ωB97M-V/SMD//B3LYP-D4 run on transition state 3 in the aqueous-phase Si–Ge scission of the SiGe model cluster Si(OH)3-GeH3 by HF, 3 further explicit waters, etchant at 1 mol/L, associative path; at this point: H transfer finished: IAO charge on the central Si atom = 2.01 e, IAO partial charge of the leaving germanium atom = -0.20 e
ωB97M-V/SMD//B3LYP-D4 run on third transition state in the aqueous cleavage of the Si-Ge bond of SiH(SiH3)2-GeH3 (a cluster model of SiGe) by water, 3 further explicit waters, in pure water, direct path with no adduct; at this point: 2 H transfers finished: IAO charge on the central Si atom = 0.68 e, IAO partial charge of the leaving germanium atom = -0.10 e
ωB97M-V/SMD//B3LYP-D4 run on the third transition state in the aqueous cleavage of the Si-Si bond of Si(OH)-Si across the dimer of a nine-atom cage cut from Si(100) and capped with H (a cluster model of silicon) by HF2⁻, 3 further explicit waters, etchant at 1 mol/L, associative path; at this point: H transfer finished: IAO charge on the central Si atom = 1.15 e, IAO partial charge of the leaving silicon atom = -0.22 e
ωB97M-V/SMD//B3LYP-D4 run on the fourth transition state in the aqueous cleavage of the Si-Si bond of SiH(OSiH3)(SiH3)-SiH3 (a cluster model of silicon's native oxide) by F⁻, 3 further explicit waters, etchant at 1 mol/L, associative path; at this point: H transfer finished: IAO charge on the central Si atom = 1.26 e, IAO partial charge of the leaving silicon atom = -0.07 e
ωB97M-V/SMD//B3LYP-D4 run on second intermediate in the aqueous cleavage of the Si-Si bond of Si(OH)F2-SiH3 (a cluster model of silicon) by HF, 3 further explicit waters, etchant at 1 mol/L, associative path; at this point: with the bond broken and a new group on the center finished: IAO charge on the central Si atom = 2.13 e, IAO partial charge of the leaving silicon atom = -0.17 e
ωB97M-V/SMD//B3LYP-D4 run on first intermediate in the aqueous cleavage of the Si-C bond of Si(CH2SiH3)(OH)2-CH2SiH3 (a cluster model of SiC or SiCO) by HF, 3 further explicit waters, etchant at 1 mol/L, dissociative path; at this point: with the bond broken and nothing in its place finished: IAO charge on the central Si atom = 1.77 e, IAO partial charge of the leaving carbon atom = -0.89 e
ωB97M-V/SMD//B3LYP-D4 run on the fourth transition state in the aqueous cleavage of the Si-Sn bond of SiF3-SnH3 (a cluster model of SiGeSn) by HF2⁻, 3 further explicit waters, etchant at 1 mol/L, associative path; at this point: H transfer finished: IAO charge on the central Si atom = 2.10 e, IAO partial charge of the leaving tin atom = 0.11 e
ωB97M-V/SMD//B3LYP-D4 run on second transition state in the aqueous cleavage of the Si-H bond of Si(SiH3)(SnH3)(OH)-H (a cluster model of SiGeSn) by OH⁻, 3 further explicit waters, etchant at 1 mol/L, associative path; at this point: Si-H breaks finished: IAO charge on the central Si atom = 1.02 e, IAO partial charge of the leaving hydrogen atom = -0.64 e
ωB97M-V/SMD//B3LYP-D4 run on intermediate in the aqueous cleavage of the Si-Si bond of Si(OH)-Si across the dimer of a nine-atom cage cut from Si(100) and capped with H (a cluster model of silicon) by OH⁻, 3 further explicit waters, etchant at 1 mol/L, direct path with no adduct; at this point: with the bond broken and a new group on the center finished: IAO charge on the central Si atom = 1.10 e, IAO partial charge of the leaving silicon atom = -0.41 e
ωB97M-V/SMD//B3LYP-D4 run on third transition state in the aqueous cleavage of the Si-Si bond of SiH2(SiH3)-SiH3 (a cluster model of silicon) by F⁻, 3 further explicit waters, etchant at 1 mol/L, associative path; at this point: Si-O forms and H transfer finished: IAO charge on the central Si atom = 0.89 e, IAO partial charge of the leaving silicon atom = -0.07 e, Wiberg index for the partially formed Si-O bond = 0.30
ωB97M-V/SMD//B3LYP-D4 run on second intermediate in the aqueous cleavage of the Si-Si bond of SiH3-SiH3 (a cluster model of silicon) by F⁻ with NH4⁺, 3 further explicit waters, etchant at 1 mol/L, its parts already together, associative path; at this point: with the bond broken and a new group on the center finished: IAO charge on the central Si atom = 1.06 e, IAO partial charge of the leaving silicon atom = -0.29 e, Wiberg bond index of the newly formed Si–F bond = 0.55
ωB97M-V/SMD//B3LYP-D4 run on second intermediate in the aqueous cleavage of the Si-Si bond of Si(SiH3)2(OH)-SiH3 (a cluster model of silicon) by F⁻, 1 further explicit water, etchant at 1 mol/L, associative path; at this point: with the bond broken and a new group on the center finished: IAO charge on the central Si atom = 1.10 e, IAO partial charge of the leaving silicon atom = -0.21 e, Wiberg bond index of the newly formed Si–F bond = 0.58
ωB97M-V/SMD//B3LYP-D4 run on second saddle point along the reaction coordinate for Si–Ge cleavage by OH⁻ in water (SiGe modeled as a Si(SiH3)2(OH)-GeH3 cluster), 3 further explicit waters, etchant at 1 mol/L, direct path with no adduct; at this point: H transfer finished: IAO charge on the central Si atom = 1.08 e, IAO partial charge of the leaving germanium atom = -0.07 e
ωB97M-V/SMD//B3LYP-D4 run on fourth transition state in the aqueous cleavage of the Si-Si bond of SiH3-SiH3 (a cluster model of silicon) by HF2⁻, 3 further explicit waters, etchant at 1 mol/L, associative path; at this point: 2 H transfers finished: IAO charge on the central Si atom = 1.11 e, IAO partial charge of the leaving silicon atom = -0.19 e
ωB97M-V/SMD//B3LYP-D4 run on third transition state in the aqueous cleavage of the Si-Si bond of SiH3-SiH3 (a cluster model of silicon) by water (helped by NH3), 3 further explicit waters, etchant at 1 mol/L, associative path; at this point: H transfer finished: IAO charge on the central Si atom = 1.01 e, IAO partial charge of the leaving silicon atom = -0.11 e
ωB97M-V/SMD//B3LYP-D4 run on the third transition state in the aqueous cleavage of the Si-Ge bond of Si(OSiH3)3-GeH3 (a cluster model of SiGe under its native oxide) by water, 3 further explicit waters, in pure water, associative path; at this point: H transfer finished: IAO charge on the central Si atom = 1.95 e, IAO partial charge of the leaving germanium atom = -0.18 e